DFT results

CaCdSi2P4 (I-4, No. 82) | DFT-r2SCAN | crystallographic density Dx: 3.15 g/cm3 | energy relative to the most stable decomposition products: 76 meV atom⁻¹ | atomisation energy per atom: 3.73 eV atom⁻¹
hafnium iron silicide HfFeSi (Pnma, No. 62) | DFT-r2SCAN | crystallographic density Dx: 9.75 g/cm3 | energy relative to the most stable decomposition products: -60 meV atom⁻¹ | atomisation energy per atom: 5.92 eV atom⁻¹ | density of states at the Fermi energy: 0.21 per eV per atom
barium zinc antimonide Ba3Zn2Sb4 (C2/m, No. 12) | DFT-r2SCAN | crystallographic density Dx: 5.63 g/cm3 | energy relative to the most stable decomposition products: 10 meV atom⁻¹ | atomisation energy per atom: 3.07 eV atom⁻¹ | density of states at the Fermi energy: 0.10 per eV per atom
calcium dioxide (CaO2) (Pa-3, No. 205) | DFT-r2SCAN | crystallographic density Dx: 3.02 g/cm3 | energy relative to the most stable decomposition products: 67 meV atom⁻¹ | atomisation energy per atom: 4.68 eV atom⁻¹; vs experiment: CaO2 (I4/mmm): density = 3.23 g/cm³
Dy3Rh2In3 (P-62m) | DFT-r2SCAN | crystallographic density Dx: 9.57 g/cm3 | energy relative to the most stable decomposition products: 33 meV atom⁻¹ | density of states at the Fermi energy: 0.55 per eV per atom
praseodymium indium telluride PrInTe2 (R-3m, No. 166) | r2SCAN+rVV10 | crystallographic density Dx: 6.00 g/cm3 | energy relative to the most stable decomposition products: 50 meV atom⁻¹
RbNa3Li12Ge4O16 (I4/m, No. 87) | DFT-r2SCAN | crystallographic density Dx: 3.31 g/cm3 | energy relative to the most stable decomposition products: -7 meV atom⁻¹ | atomisation energy per atom: 4.42 eV atom⁻¹
In2Ga4O9 (C2/m) | DFT-PBEsol | crystallographic density Dx: 6.16 g/cm3 | energy relative to the most stable decomposition products: 14 meV atom⁻¹
K-In-Bi compound K2In7Bi (P-4m2, No. 115) | r2SCAN+rVV10 | crystallographic density Dx: 5.88 g/cm3 | energy relative to the most stable decomposition products: 23 meV atom⁻¹ | atomisation energy per atom: 2.51 eV atom⁻¹ | density of states at the Fermi energy: 0.32 per eV per atom
Na3La2(BO3)3 (Amm2, No. 38) | DFT-r2SCAN | crystallographic density Dx: 4.10 g/cm3 | energy relative to the most stable decomposition products: -2 meV atom⁻¹ | atomisation energy per atom: 6.10 eV atom⁻¹
magnesium orthovanadate (Mg3V2O8) (Cmce, No. 64) | r2SCAN+rVV10 | crystallographic density Dx: 3.55 g/cm3 | energy relative to the most stable decomposition products: -30 meV atom⁻¹ | atomisation energy per atom: 5.81 eV atom⁻¹; vs experiment: density = 3.473 g/cm³ (orthorhombic, calculated crystallographic density)
tantalum nickel telluride TaNiTe5 (Cmcm, No. 63) | r2SCAN+rVV10 | crystallographic density Dx: 7.80 g/cm3 | energy relative to the most stable decomposition products: -21 meV atom⁻¹ | atomisation energy per atom: 4.01 eV atom⁻¹ | density of states at the Fermi energy: 0.27 per eV per atom
CsFeSiO4 (Pna21) | r2SCAN+U | crystallographic density Dx: 3.83 g/cm3 | energy relative to the most stable decomposition products: -30 meV atom⁻¹
GeSi2As3 (C2/m, No. 12) | DFT-r2SCAN | crystallographic density Dx: 4.00 g/cm3 | energy relative to the most stable decomposition products: -2 meV atom⁻¹ | atomisation energy per atom: 3.74 eV atom⁻¹
Sr-Ni-Al compound SrNi2Al9 (P6/mmm, No. 191) | DFT-r2SCAN | crystallographic density Dx: 3.55 g/cm3 | energy relative to the most stable decomposition products: -4 meV atom⁻¹ | atomisation energy per atom: 4.01 eV atom⁻¹ | density of states at the Fermi energy: 0.30 per eV per atom
CaCu7P8N16 (I-4, No. 82) | B3LYP | crystallographic density Dx: 4.82 g/cm3 | energy relative to the most stable decomposition products: 178 meV atom⁻¹